Computed values

Q: What does TM give for B-Ta2O5 (uniaxial [100] strain of +1.5%)?
A: The strain energy is 1.920 meV per atom and the σ (uniaxial, tension positive) is 3.634 GPa.

Task: estimate the MACE-MPA-0 (machine-learned potential) result for V5S4 (I4/m) (-1.2% biaxial strain in the (100) plane).
Answer: strain energy 2.484 meV per atom and ⟨σ∥⟩ (tension positive) -2.430 GPa